(0001) face of beta-Si3N4 carrying 6.0 NH2 sites and 6.0 NH sites per nm², band of the Si-N stretch of NH2 bonded to Si (2 modes per cell) at the reacting site before the step N-H* + SiMe2(NMe2)2 → N-SiMe(NMe2)2* + CH4, cell area 1.5 nm² by r2SCAN+rVV10 (remark: not checked against measurements) → IR intensity per cell with the field normal to the surface 44 km/mol
(101) surface of α-cristobalite SiO2 with 4.9 Q³ silanols/nm², band of the torsion of OH bonded to Si (mixed with the symmetric N-C stretch of CH3 bonded to N; rock of CH3 bonded to N; one mode per cell) at the reacting site after the step O-H* + SiMe2(NMe2)2 → O-SiMe(NMe2)2* + CH4, cell area 1.6 nm² by rev-vdW-DF2 (remark: not checked against measurements; the product may have lower forms) → IR intensity per cell with the field normal to the surface 33 km/mol
otherwise H-covered Si(001)-2×1, band of the Ge-B stretch of BH2 bonded to Ge and Si (mixed with the bend of SiH bonded to B and two Si; skeletal bend at SiH bonded to B and two Si; the lower in wavenumber of 2 such; one mode per cell) at the reacting site after the step BH3(g) → BH2* + H* (at the two atoms of one dimer (bare Si and bare Ge)), 2.4 nm² cell by DFT-PBEsol (remark: not checked against measurements; other bonds also changed, which the equation doesn't show; the product may have lower forms) → IR intensity per cell with the field normal to the surface 0.2 km/mol
pristine α-Al2O3(0001), band of the antisymmetric N-C stretch of CH3 bonded to N (the lower in wavenumber of 2 such; one mode per cell) at the reacting site after the step SiMe2(NMe2)2 → SiMe2(NMe2)* + NMe2*, cell area 1.4 nm² by DFT-PBEsol (remark: not checked against measurements; other bonds also changed, which the equation doesn't show; the product may have lower forms; rough, from few k-points) → IIR per cell (in-plane, x + y) 21 km/mol
bare Ge(100), with buckled dimers (p(2×2)), band of the Mo-Cl stretch of Cl bonded to Mo (one mode per cell) at the reacting site before the step MoO2Cl* → MoO2* + Cl* (earlier: MoO2Cl2 dissociates at its bond to Cl), 1.3 nm² cell by DFT-PBEsol (remark: not checked against measurements; rough, from few k-points) → IIR per cell (in-plane, x + y) 74 km/mol
bare Ru(0001), band of the antisymmetric N-H stretch of NH2 bonded to two Ru (one mode per cell) at the reacting site before the step NH2* → NH* + H* (earlier: NH2 is adsorbed alone), 1.0 nm² cell by r2SCAN+rVV10 (remark: not checked against measurements) → IR intensity per cell with the field normal to the surface 0.1 km/mol
hydroxylated monoclinic HfO2(-111), with 2.3 terminal OH and 2.3 bridging OH per nm², band of the bend of CH bonded to two C and Ru (mixed with the C-C stretch of CH bonded to two C and Ru; the highest in wavenumber of 6 such; 2 modes per cell) at the reacting site after the step O-H* + RuCp2 → O-Ru(C5H5)* + CpH, 1.3 nm² cell by DFT-PBEsol (remark: not checked against measurements; the product may have lower forms; rough, from few k-points) → IIR per cell (in-plane, x + y) 9.0 km/mol
amorphous InGaZnO4 with 6.9 OH per nm², band of the bend of OH bonded to Ga and In (one mode per cell) at the reacting site after the step O-H* + O-SiH2(NHtBu)* → (O)2SiH2* + tBuNH2 (earlier: SiH2(NHtBu)2 binds at O-H and loses NHtBu as tBuNH2), 1.2 nm² cell by r2SCAN+rVV10 (remark: not checked against measurements; one small patch, and a learned potential made the glass; the product may have lower forms) → IR intensity per cell with the field normal to the surface 42 km/mol
pristine Rh(111), band of the C-H stretch of CH bonded to two C and Rh (the lower in wavenumber of 2 such; one mode per cell) at the reacting site before the step C5H5* + H* → CpH (earlier: CpH dissociates at a bond to H), cell area 1.0 nm² by r2SCAN+rVV10 (remark: not checked against measurements) → IR intensity per cell with the field normal to the surface 0.2 km/mol
(2×2)-O/Ir(111), 0.25 ML in fcc hollow sites, band of the bend of OH bonded to two Ir (the higher in wavenumber of 2 such; one mode per cell) at the reacting site after the step Ru(EtCp)2 → C14H17Ru* + H* (Ru(EtCp)2 dissociates at a C-H bond of an ethyl's CH3), cell area 1.0 nm² by DFT-PBEsol (remark: not checked against measurements; the product may have lower forms) → IR intensity per cell with the field normal to the surface 1.0 km/mol